Computed values

Within r2SCAN, B on In's site next to interstitial H in zinc-blende InP (F-43m) (charge +1, C3v symmetry, local vibrational mode: the 10th highest of 10, 2-fold degenerate, in a phonon gap) is found to have a squared amplitude of the normalized mass-weighted eigenvector on a P atom 1.97 Å from the defect B, largest of 3 such values of 0.22, a 2nd highest kinetic energy distribution (KED) fraction among the 3 phosphorus atoms 1.97 Å from the defect's boron of 0.22, a kinetic energy fraction of the mode localised on the 3rd largest contributor of the 3 P neighbours at 1.97 Å from the defect B of 0.22 and a proportion of the vibrational mode's kinetic energy localised on the boron of the defect of 0.11.
The complex formed by an O self-interstitial and a Si substitutional on Zr in monoclinic O₂Zr (charge -2, at a 3-fold site of O, C1 symmetry, local vibrational mode: the 2nd highest of 3) was studied in r2SCAN, where its mode kinetic energy fraction on O at 1.65 Å from the defect's Si equals 0.39, its proportion of the vibrational mode's kinetic energy localised on the silicon of the defect equals 0.29, its mode kinetic energy fraction on O at 1.67 Å from the defect's Si equals 0.21 and its mode kinetic energy fraction on O at 1.63 Å from the defect's Si equals 0.03.
Within r2SCAN, the complex formed by the H interstitial and the H interstitial in fluorite CaF₂ (charge 0, D3d symmetry, local vibrational mode: the 3rd highest of 3, mainly a rattling of the whole H2 molecule) is found to have a kinetic energy distribution (KED) fraction for one of the two H atoms in the defect of 0.46, a modal KE fraction on the other defect H of 0.46 and a vibration angle from a ⟨111⟩ direction for one of the two defect H atoms of 3 deg.
Within r2SCAN, the complex formed by an O self-interstitial and a S substitutional on O in β-Ga₂O₃ (charge 0, at a 3-fold site of O, Cs symmetry, local vibrational mode: the only one, shared by the defect's O and S) is found to have a proportion of the vibrational mode's kinetic energy localised on the oxygen of the defect of 0.69 and a proportion of the vibrational mode's kinetic energy localised on the sulfur of the defect of 0.25.